First-principles data

At the HSE12s level, TaPt2 (I4/mmm) shows a computed electronic band gap of 0.00 eV.